Calculated properties

When a zero-bias MIM junction of FE Hf0.5Zr0.5O2(001) (Pca2_1) with Mo(110) on both sides (8 cation planes thick, ordered alloy, bcc Mo strained to fit the film, abrupt single-domain model, polarization counted from cubic fluorite, polarized from bottom to top, with one added O atom between cation planes 5 and 6 from the bottom, one per 79 Å², neutral cell) is calculated with r2SCAN+rVV10 (remark: not checked against measurements; the added atom left the layer that it was put in; the defect may be spread over several sites; includes a change in the film far from the defect), the formation energy of the added O (relative to O2 at 0 K, uncorrected) is -4.00 eV.